{"formula": "Co3Pt2Al", "case": "(110) film, thickness ≈ 8 Å, indexed as {110} in the underlying tetragonal cell", "xc": "GGA-PBEsol", "net magnetization [Bohr magnetons per atom]": 0.83}